Computed values

[DFT (r2SCAN)] Ga₂SbBi (No. 115), point defect P_Bi, substitution level 1/8: substitution energy E_sub = -0.60 eV
[BEEF-vdW] CoV₇ (No. 229), point defect Mo_V (next to 8 V), substitution level 1/28 (remark: doubtful: it includes the strain energy of another functional's geometry): substitution energy E_sub = -0.22 eV
[DFT (r2SCAN)] AlCu₆Ni (No. 123), point defect Ag_Cu (next to 2 Al, 8 Cu and 2 Ni), substitution level 1/24: substitution energy E_sub = 0.66 eV
[hybrid DFT (HSE06)] Y₃Mg₅ (No. 65), point defect Li_Mg (site 3 of 3), substitution level 1/20: substitution energy E_sub = 0.44 eV
[DFT (PBEsol)] RhIrLa₂P₂O₂ (No. 115), point defect Mo_Rh, substitution level 1/4: substitution energy E_sub = -0.43 eV
[DFT-LDA] ZnCd₅Se₆ (No. 1), point defect Au_Cd (site 1 of 5), substitution level 1/10 (remark: doubtful: it includes the strain energy of another functional's geometry): substitution energy E_sub = 1.92 eV
[DFT (r2SCAN)] In₅CaO₈ (No. 216), point defect Zn_In (4-fold site), substitution level 1/20 (remark: doubtful): substitution energy E_sub = -0.68 eV
[LAK] ScRuAl5 (P4/mmm), Au substituting for Ru, 1 in 4 (remark: doubtful: it includes the strain energy of another functional's geometry): substitution energy E_sub = 1.16 eV